one Cd atom on free-standing monolayer 1H-MoSe2 with one Se vacancy in the upper face, where it lands from below by r2SCAN+rVV10 => Cd Bader charge 0.09 e, Hirshfeld moment on Cd 0.00 Bohr magnetons, total spin moment of the cell 0.0 Bohr magnetons, closest Cd–Se distance 3.44 Å
hexagonal tungsten monocarbide (P-6m2), cadmium diffusion via vacancies, occupying the C lattice site, associated with a missing C atom by r2SCAN meta-GGA => Bader charge on Cd at the saddle point -0.17 e, magnetic moment of Cd at the transition state 0 Bohr magnetons, V_rel (saddle point) 17.4 Å3, d_min(Cd-C) at the TS 2.07 Å, d_min(Cd-W) at the TS 2.35 Å
cadmium(II) telluride, complex formed by tellurium-site arsenic and cadmium-site indium (As(Te)–In(Cd)), charge state 0 by r2SCAN meta-GGA => average partial charge from Bader analysis of 3 cadmium atoms 3.3 Å away from the defect center 0.58 e, average partial charge from Bader analysis of 3 tellurium atoms 3.6 Å away from the defect center -0.61 e, average partial charge from Bader analysis of 5 tellurium atoms 4.8 Å away from the defect center -0.60 e, average partial charge from Bader analysis of 3 tellurium atoms 5.7 Å away from the defect center -0.60 e, average partial charge from Bader analysis of 2 cadmium atoms 6.0 Å away from the defect center 0.60 e
one Cd atom on free-standing monolayer 1H-WSe2 with a vacancy of one W and all its six Se neighbours, where it lands by r2SCAN+rVV10 => Cd Bader charge 0.09 e, Hirshfeld moment on Cd 0.04 Bohr magnetons, total spin moment of the cell 2 Bohr magnetons, closest Cd–W distance 3.09 Å